Formula & Space group & Theory & Volume [A^3/atom] \\
\hline
SrCoSi3 & I4mm, no. 107 & r2SCAN & 16.8 \\